First-principles data

According to QSGW with the vertex, cadmium tetraphosphide (space group P2$_{1}$/c, #14) (on the r2SCAN structure) has a calculated E$_{gap}$ of 1.09 eV. In the lab, it shows a band gap of 1.15 eV (monoclinic, polycrystal, thermal gap from electrical measurements, resistivity and Hall constant).
At the LDA level, tetragonal titanium beryllide shows a formation energy from the elements of -0.14 eV per atom.
According to r2SCAN+D4, Ag$_{2}$Sc (space group I4/mmm, #139) has a lattice parameter a of 3.519 Å and a c of 8.882 Å. Experimentally, it has a = 3.519, c = 8.992 Å (MoSi2 type).
At the r2SCAN+rVV10 level, cubic barium zirconate shows an incompressibility of 168 GPa.